First-principles data

Formula  Space group  Method  Result
MgGdGe2  I4_1/amd, tetragonal  PBE+U  cell length a 4.241 Å; c 38.78 Å
Y2Sc2AlInN6  P2/m, monoclinic  r2SCAN meta-GGA  cell length a 5.677 Å; lattice constant b 3.296 Å; c 7.912 Å; calculated density 5.537 g/cm3; avg. NN distance r_NN 2.265 Å; β angle of the conventional unit cell 90.28 deg